Computed values

PBE0-D3(BJ) on r2SCAN+rVV10 geometries predicts that the reaction Al-O + HF → Al-F + H-O of one molecule with one Al-O bond in amorphous-phase HfAl₂O₅ (typical-bond average, N = 3) (remark: the same calculation in r2SCAN+rVV10 missed its lab check on reaction energies; a learned potential made the glass; the search is unsure in glasses with a metal; many such bonds gave no path; at some sites the attacked bond doesn't fully break) has an overall reaction energy from the free gas molecule and guest-free glass to the product (negative if downhill) of -0.18 eV.

optB88-vdW//rev-vdW-DF2 gives the reaction Al(C2H5)2(Cp)* → Al(C2H5)(Cp)* + C2H5* on Al/Ir-terminated IrAl(110) (remark: this method puts whole depositions too far uphill) a surface reaction energy ΔE, each adsorbate in its own cell of -0.32 eV.

r2SCAN+rVV10//rev-vdW-DF2 gives PH₃(ads) → PH₂(ads) + H(ads) on Si-terminated Mo₃Si(110) (remark: not checked against measurements) a surface reaction energy ΔE, each adsorbate in its own cell of 0.19 eV.

rev-vdW-DF2//r2SCAN+rVV10 predicts that the reaction SiH2* → SiH* + H* (decomposition of an adsorbed fragment; the group's H moves to a surface Si atom that is bonded to its site) bridging neighbouring atoms of two dimers in one row (Si and Si) on otherwise clean Si(001)-2×1 with one Ge atom in the nearest top site of the same kind that isn't bonded to the site (surface supercell of 2.36 nm²) (remark: not checked against measurements; the reference surface relaxed to a lower form) has a reaction energy of -0.01 eV and a reaction energy to the product at the most stable site found of -0.54 eV.